Task: estimate the r2SCAN on r2SCAN+rVV10 geometries result for a C atom (bonded to 3 H and O) of intact adsorbed SiMe3(OMe) on fluorinated monoclinic HfO2(-111), with 18.3 F per nm² (coverage 0.76 per nm²) (remark: the surface is metastable, as it has a lower form; a bond of the surface opens).
Answer: ground-state Bader charge of C 0.36 e, Bader atomic charge q(C) in the core-hole final state, hole charge counted -0.61 e and Bader electrons gained by the adsorbate upon core-hole creation (overestimates the charge transfer) 0.11

Task: estimate the r2SCAN on r2SCAN+rVV10 geometries result for a C atom (in C2H6O2Sb; bonded to 2 H, O and C) of the adsorbed product of the step O-Sb(OEt)2* + H2O → O-Sb(OH)(OEt)* + EtOH (earlier: Sb(OEt)3 binds at O-H and loses OEt as EtOH) on (101) face of alpha-cristobalite SiO$_{2}$ carrying 4.9 hydroxyls per square nanometre as single silanols (surface coverage 0.61 nm⁻²) (remark: the product may have lower forms; less sure, as electrons probably drifted into a level that the hole pulls down).
Answer: Bader atomic charge q(C) in the core-hole final state, hole charge counted -0.57 e and Bader electrons gained by the adsorbate upon core-hole creation (overestimates the charge transfer) 0.10

Q: What does r2SCAN on r2SCAN+rVV10 geometries give for a C atom (bonded to 3 H and C; 1.8 Å above the adsorbate-free surface's top heavy atom) of intact adsorbed acetylacetone (enol) on hydroxylated α-Al$_{2}$O$_{3}$(0001) surface with 5.1 terminal and 5.1 bridging OH groups per nm² (surface coverage 0.73 nm⁻²) (remark: a bond of the surface opens)?
A: The ground-state Bader charge of C is -0.02 e, the Bader atomic charge q(C) in the core-hole final state, hole charge counted is -1.14 e and the Bader electrons gained by the adsorbate upon core-hole creation (overestimates the charge transfer) is 0.10.